First-principles data

With rev-vdW-DF2, we obtain for an anti-aligned HfS2 bilayer in the AbC AcB registry (ε_biaxial = +2%, registry given bottom first, anions in caps) (remark: not checked against measurements; sensitive to the choice of valence shells) an interlayer spacing between the facing atomic planes of 3.030 Å.
Calculations on 2L WS2 (3R, AbA/BcB) (ε_biaxial = +4%, registry given bottom first, anions in caps) with rev-vdW-DF2 (remark: not checked against measurements; sensitive to the choice of valence shells) yield an interlayer spacing between the facing atomic planes of 2.997 Å.